[LAK] tetragonal zircon BiVO4 in I41/amd: harmonic average of the effective mass of holes over crystal directions = 0.888 mₑ
[optPBE-vdW] rhombohedral BiKSTe in R3m, #160: harmonic average of the effective mass of holes over crystal directions = 0.376 mₑ
[PBEsol] tetragonal ZrAl2SrO6 in P4/mmm, #123: harmonic average of the effective mass of holes over crystal directions = 0.776 mₑ
[r²SCAN+D3(BJ)] C7H6FN3O4S2 in P1, +2.4% biaxial strain in the (001) plane, other dimensions held (remark: doubtful): harmonic average of the effective mass of holes over crystal directions = 4.940 mₑ
[PBEsol] Pb5S3SeTe in R3m (remark: doubtful: the gap is so narrow that the bands may be inverted): harmonic average of the effective mass of holes over crystal directions = 0.108 mₑ
[r2SCAN] tetragonal Ag2MgGeS4 in I-42m, #121: harmonic average of the effective mass of holes over crystal directions = 0.525 mₑ
[r²SCAN+rVV10] monoclinic C14H8N2 in P21, #4 (remark: doubtful: this method may have relaxed the cell to another structure than the given one): harmonic average of the effective mass of holes over crystal directions = 2.939 mₑ
[PBEsol] orthorhombic Hg2Cd3S5 in Imm2, #44, +0.75% biaxial strain parallel to (001) (remark: doubtful: the gap is so narrow that the bands may be inverted): harmonic average of the effective mass of holes over crystal directions = 0.123 mₑ